{"formula": "hydroxylated monoclinic HfO₂ (1̄11) facet with 2.3 terminal OH and 2.3 μ-OH groups per nm²", "case": "surface Hf atom (bonded to 6 O, and to O of the adsorbate; 1.6 Å below the adsorbate-free surface's top heavy atom) beside the adsorbed product of the step O-AlMeCl* + H2O → O-AlCl(OH)* + CH4 (earlier: AlMe2Cl monomer binds at O-H and loses Me as CH4), adsorbed at an areal density of 0.76/nm²", "xc": "HSE06 ΔSCF on r2SCAN+rVV10 geometries", "remark": "its lab check passed, but had no case like this; the product may have lower forms; less sure for a transition metal in a compound", "Hf 4f7/2 CLS relative to the substrate component [eV]": 0.24}